When *Rh(C2H4) → *Rh + *C2H4 on Rh(100) is calculated with rev-vdW-DF2 (remark: this method missed its lab check; an earlier saddle may be higher), the activation barrier relative to the adsorbed reactant is 0.37 eV.